Computed values

We ran HSE06 on r2SCAN geometries on an In atom (bonded to 6 O; 3.88 Å from the defect) at an O vacancy (charge +2; the missing O was bonded to 1 In, 1 Ga and 1 Zn; nearest metals In at 2.6 Å, Zn at 2.7 Å, Zn at 2.8 Å, Ga at 2.9 Å and In at 3.1 Å) in InGaZnO4 quenched into the amorphous state at 270 K ps⁻¹ (remark: such values missed their lab check, which had only other elements; a learned potential made the glass; includes a lasting rearrangement of the glass) and found that its indium-115 quadrupolar coupling C_Q is 259 MHz.
When an In atom (bonded to 6 O at 2.09 to 2.35 Å) in a-In–Ga–Zn–O with cation ratio In:Ga:Zn = 2:1:1 (defect-free, melt-quenched sample 5) is calculated with LAK on r2SCAN geometries (remark: such values missed their lab check, which had only other elements; a learned potential made the glass; the sign means little, as η is near 1), the indium-115 quadrupolar coupling C_Q is 175 MHz.
When an In atom (bonded to 5 O at 2.06 to 2.24 Å) in amorphous In-Ga-Zn oxide (In:Ga:Zn = 4:2:3) (defect-free, quenched sample 2) is calculated with r2SCAN with semicore states (remark: such values missed their lab check, which had only other elements; a learned potential made the glass), the indium-115 quadrupolar coupling C_Q is 278 MHz.
We ran HSE06 on r2SCAN geometries on an In atom (bonded to 6 O; 3.85 Å from the defect) at an O vacancy holding one H (charge -1; as H on metal; the missing O was bonded to 3 In; nearest metals In at 1.4 Å, In at 1.9 Å, In at 2.3 Å, In at 3.1 Å and In at 3.8 Å) in amorphous form of In2O3 (remark: such values missed their lab check, which had only other elements; a learned potential made the glass; metals trap two of the electrons, and in HSE06 such forms are almost never as stable as charge +1) and found that its indium-115 quadrupolar coupling C_Q is -304 MHz.